First-principles data

When gaseous MoI4⁺ (doublet, cation of: molybdenum tetraiodide) is calculated with ωB97X-D3(BJ), the ZPE is 0.092 eV, the lowest harmonic frequency is 43 1/cm and the highest harmonic frequency is 336 1/cm.

When gaseous MoMe⁺ (quintet, cation of: methylmolybdenum) is calculated with ωB97X-D3(BJ), the ZPE is 0.924 eV, the lowest harmonic frequency is 523 1/cm and the highest harmonic frequency is 3107 1/cm.

We ran ωB97X-D3(BJ) on gaseous BEt2⁻ (singlet, anion of: diethylboron) and found that its ZPE is 3.539 eV.

We ran ωB97X-D3(BJ) on gaseous TaCl5(py) (name: pentachloro(pyridine)tantalum) and found that its ZPE is 2.699 eV.